formula; case; method; remark; result
a-In-Zn-O (cation ratio In:Zn = 1:5); "Zn atom (bonded to 4 O; 2.98 Å from the defect) at interstitial H (charge +1; as a hydroxyl; nearest metals Zn at 2.4 Å, Zn at 2.5 Å, Zn at 2.6 Å, Zn at 2.6 Å and Zn at 2.7 Å)"; r²SCAN; "not checked against measurements; a learned potential made the glass; includes a lasting rearrangement of the glass; without the cell's charged background, about 0.2 eV higher per unit of positive charge; with the core hole its sign may differ"; "initial-state Zn 1s binding-energy shift (relative to its element's mean in the defect-free film) -0.50 eV; initial-state Zn 1s binding-energy shift (relative to the same atom without the defect) 0.01 eV"
AlH₂(N(CH₃)₂) on the Al/Sc termination of Al₃Sc(111); -; RPBE//rev-vdW-DF2; the same calculation in rev-vdW-DF2 missed its lab check on binding energies; "harmonic free energy of adsorption at 10 Pa (200 °C) 0.29 eV; harmonic free energy of adsorption at 10 Pa (300 °C) 0.56 eV; harmonic free energy of adsorption at 10 Pa (400 °C) 0.84 eV"